DFT results

crystal  symmetry  case  functional  remark  ΔE_sub [eV]
Ti2VAu  P4/mmm  Pt substituting for Au, 1 in 8  r²SCAN  -  -1.16
PrZn3P3  P63/mmc  Ga substituting for Zn (3-fold site), 1 in 18  GAM  doubtful: it includes the strain energy of another functional's geometry  -0.78
monoclinic Mg2Co2Ge  C2/m, #12  arsenic replacing germanium (AsGe), 1 in every 6 substituted  r²SCAN  doubtful  -0.53
hexagonal Y5Sb3  P63/mcm, #193  lutetium replacing yttrium (LuY) (15-fold site), 1 in every 20 substituted  HSE06  -  0.35
monoclinic BaCu6SeTe6  P2, #3  bismuth replacing tellurium (BiTe) (site 2 of 4), 1 in every 12 substituted  r²SCAN  -  1.05
orthorhombic Ni13Au3  Amm2, #38  platinum replacing gold (PtAu) (next to 2 Au and 10 Ni), 1 in every 6 substituted  PBEsol  -  -0.59
hexagonal Ru2B3  P63/mmc, #194  palladium replacing ruthenium (PdRu), 1 in every 16 substituted  PET-OMat-S (machine-learned potential)  -  1.87
V5Mo3  P4/mmm  W substituting for Mo (site 2 of 2), 1 in 12  MACE-MPA-0 (machine-learned potential)  -  0.12
rhombohedral ordered Hf0.5Zr0.25Ti0.25N  R-3m, #166  tungsten replacing hafnium (WHf), 1 in every 8 substituted  r²SCAN  doubtful  3.82
Y2CoNiB2N2  P-4m2  Zn substituting for Co, 1 in 4  PBEsol  -  1.32
cubic Cu3AsS4  P-43m, #215  antimony replacing sulfur (SbS), 1 in every 16 substituted  r²SCAN  -  1.42
HfZr2S6  R-3  Nb substituting for Hf, 1 in 4  r2SCAN+rVV10  doubtful  2.42